Compound	System	Theory	Remark	Spontaneous polarization normal to (001) [μC/cm²]
bulk BaTiO3 in the tetragonal P4mm phase	at -2% biaxial strain in its (001) plane	r2SCAN+rVV10	not checked against measurements	45.0